First-principles data

c-Si, substitutional Pt atom neighboring a substitutional Te atom, charge +1, spin 1/2, about Cs symmetry, nucleus: Si with 3 Si at 2.32 to 2.36 Å and 1 Pt at 2.33 Å, 2.33 Å from the atom with the most spin; DD-PBE0 on HSE06 geometries (remark: the isotropic part lacks core polarization); isotropic ²⁹Si hyperfine coupling a -72.0 MHz; axial ²⁹Si hyperfine coupling b (A∥ = a + 2b) -21.7 MHz
3C-SiC [F-43m], Mg on Si's site, 3C polytype, charge -1, spin 1/2, about C3v symmetry, nucleus: Si with 4 C at 1.88 to 1.89 Å, 4.59 Å from the atom with the most spin, mean of 3 alike; DD-PBE0 on HSE06 geometries (remark: the isotropic part lacks core polarization); isotropic ²⁹Si hyperfine coupling a -2.11 MHz; axial ²⁹Si hyperfine coupling b (A∥ = a + 2b) -1.30 MHz